Simulation summary

Ni2Al3 [P-3m1], interstitial Cl, another low site, Cl takes a site of Ni and pushes that atom out, Cl next to 4 Al, host Ni displaced off the lattice sites, 0.69 Å from the nearest ideal Ni site by r2SCAN (remark: not checked against measurements; the lowest interstitial has a host atom off its site, which may take a high barrier to reach) → energy relative to r2SCAN's most stable site (Cl next to 4 Al, host Ni displaced off the lattice sites), without zero-point energy 0.01 eV
hexagonal TaN [P-62m], C interstitial, another low site, C takes a site of N and pushes that atom out, C next to 5 Ta, host N displaced off the lattice sites, 0.02 Å from the nearest ideal N site, displaced host atom 3.9 Å away by RPBE on rescaled r²SCAN geometries (remark: not checked against measurements; the lowest interstitial has a host atom off its site, which may take a high barrier to reach) → energy relative to r2SCAN's most stable site (C next to 5 Ta, host N displaced off the lattice sites), without zero-point energy 0.04 eV